{"compound": "tetragonal TaPd2Cu", "space_group": "P4/mmm", "method": "r2SCAN", "density of states N(E) averaged over approximately E_F ± 0.2 eV [states/eV per atom]": 0.548, "Fermi velocity averaged over the Fermi surface [10⁵ m/s]": 4.837}
{"compound": "monoclinic Mn2Au5", "space_group": "C2/m", "system": "magnetic ordering: ferromagnetic", "method": "PBEsol", "remark": "doubtful: two programs disagree under PBEsol", "RI at 589 nm": 2.362, "RI at 193 nm": 1.161}
{"compound": "cubic spinel CdIn2O4", "system": "pressurized to 4 GPa", "method": "GLLB-SC", "conduction-band effective mass [m₀]": 0.25}
{"compound": "cubic CsNbCl6", "space_group": "F-43m", "method": "PBEsol", "remark": "without LO-TO splitting", "highest optical phonon frequency at Γ [cm^-1]": 357}
{"compound": "cubic C4H12Br4FeP", "space_group": "F-43m", "system": "(001) plane strained biaxially by -1%", "method": "HSE06+D3", "calculated band gap E_g [eV]": 3.2}
{"compound": "tetragonal Ag2CdSiS4", "space_group": "I-42m", "method": "r2SCAN", "volume per atom [A^3/atom]": 22}
{"compound": "tetragonal Cs2PdHgBr6", "space_group": "I4/mmm", "method": "HSE06", "E_onset (α = 10 μm⁻¹) [eV]": 2.817, "RI at 589 nm": 2.152, "RI at 193 nm": 2.029, "k (193 nm)": 0.303}
{"compound": "orthorhombic Au3Ag4", "space_group": "Immm", "method": "SevenNet-l3i5 (machine-learned potential)", "remark": "without LO-TO splitting", "highest optical phonon frequency at Γ [cm^-1]": 145}